Calculated properties

| formula | space group | case | functional | remark | slope of the formation energy with tensile biaxial strain in the (001) plane (charge -1, Fermi level at the valence band top) [meV/%] | slope of the formation energy with tensile strain under uniaxial stress along [100] (charge -1, Fermi level at the valence band top) [meV/%] |
|---|---|---|---|---|---|---|
| monoclinic HfZrO₄ | Pc, #7 | V_O-Si_Hf pair, ordered alloy, lowest-energy configuration for each charge state | DD-r2SCAN | the supercell may bias an open shell's anisotropy; not checked against measurements | -55 | 19 |